Calculated properties

According to RPBE//rev-vdW-DF2, the reaction OH* → H* + O* on Mo(110) precovered with 10.7 O per nm² (1.12 nm² cell) (remark: the layer rearranges into a lower form than its reference; the layer has a lower arrangement that the search missed) has a reverse activation energy relative to the separately adsorbed products of 1.70 eV.
At the rev-vdW-DF2 level, the decomposition of surface-bound NH3 to surface-bound NH2 and H on Rh(111) with 6.0 coadsorbed N atoms per nm² (supercell area of 1.01 nm²) (remark: this method missed its lab check on clean surfaces' barriers; the layer rearranges into a lower form than its reference; the layer has a lower arrangement that the search missed) shows a reverse activation energy relative to the separately adsorbed products of 1.05 eV.
According to RPBE//rev-vdW-DF2, H loss from C2H5* to give C2H4* and H* on the Al-terminated (001) facet of θ-CuAl2 already covered by 10.9 O adatoms per nm² (supercell area of 1.46 nm²) (remark: the surface itself rearranges; the layer rearranges into a higher form than its reference, and a lower one may exist; the layer has a lower arrangement that the search missed; may include a further rebuilding of the surface) has a reverse activation energy relative to the separately adsorbed products of 0.13 eV.
According to RPBE//rev-vdW-DF2, the decomposition of surface-bound CCHCHCHC(C)CHC to surface-bound CCHC(C)CHCHCC and H on Ru(0001) with 3.9 coadsorbed O atoms per nm² (supercell area of 1.02 nm²) (remark: the layer rearranges into a higher form than its reference, and a lower one may exist) has a reverse activation energy relative to the separately adsorbed products of 0.74 eV.
According to RPBE//rev-vdW-DF2, MoF6* → MoF5* + F* on Si-terminated tetragonal MoSi2(112) with 16.9 preadsorbed Si atoms/nm² (supercell area of 1.24 nm²) (remark: the surface itself rearranges; the layer rearranges into a lower form than its reference; an adsorbed state may be short-lived; a ligand has nearly left the adsorbed molecule; the layer has a lower arrangement that the search missed; counts from the reactant's rearranged layer; only an estimate, as no saddle converged; further bonds break past the saddle; the top lies below the separated reactants or products) has a reverse activation energy relative to the separately adsorbed products of 0.13 eV.
At the r²SCAN+rVV10//rev-vdW-DF2 level, the reaction TiCpCl3* → TiCpCl2* + Cl* on Si-terminated C54-TiSi2(111) precovered with 18.4 Si per nm² (supercell area of 1.36 nm²) (remark: the same calculation in rev-vdW-DF2 missed its lab check on clean surfaces' barriers; the surface itself rearranges; the layer rearranges into a lower form than its reference; an adsorbed state may be short-lived; the layer is metastable; only an estimate, as no saddle converged; a reactant or product has no intact minimum) shows a reverse activation energy relative to the separately adsorbed products of 1.33 eV.
According to r²SCAN+rVV10//rev-vdW-DF2, the reaction Ni(CH2CHCH2)(Cp)* → Ni(cyclo[CCHCHCHCH])(CH2CHCH2)* + H* on Al/Ni-terminated NiAl(110) precovered with 12.8 Al per nm² (supercell area of 0.94 nm²) (remark: the same calculation in rev-vdW-DF2 missed its lab check on clean surfaces' barriers; the surface itself rearranges; an adsorbed state may be short-lived) has a reverse activation energy relative to the separately adsorbed products of 2.27 eV.
According to r²SCAN+rVV10//rev-vdW-DF2, the reaction Sc(cyclo[CCHCHCHCH])* → Sc* + cyclo[CCHCHCHCH]* on Al/Sc-terminated Al3Sc(111) precovered with 13.8 Al per nm² (supercell area of 1.16 nm²) (remark: the same calculation in rev-vdW-DF2 missed its lab check on clean surfaces' barriers; DFT didn't follow the whole path) has a reverse activation energy relative to the separately adsorbed products of 0.34 eV and a ΔΔE_TS (covered − clean, each vs. gas phase) of 0.75 eV.
According to optB88-vdW//rev-vdW-DF2, the reaction Si2H6* → SiH3SiH2* + H* on Si-terminated CoSi2(111) precovered with 6.3 CH2CHCH2 per nm² (supercell area of 1.12 nm²) (remark: the same calculation in rev-vdW-DF2 missed its lab check on clean surfaces' barriers; the surface itself rearranges; the layer rearranges into a higher form than its reference, and a lower one may exist; the search may have missed a lower arrangement of the layer; the barrier may be too low, as DFT didn't follow the whole path; a lower path may have been missed) has a reverse activation energy relative to the separately adsorbed products of 1.20 eV.
According to optB88-vdW//rev-vdW-DF2, H2(ads) → 2 H(ads) on Ir(111) with 16.5 preadsorbed Si atoms per nm² (supercell area of 1.03 nm²) (remark: the same calculation in rev-vdW-DF2 missed its lab check on clean surfaces' barriers; the layer has a lower arrangement that the search missed; the layer is metastable) has a reverse activation energy relative to the separately adsorbed products of 1.85 eV and a TS energy vs. gas-phase reactant of 0.61 eV.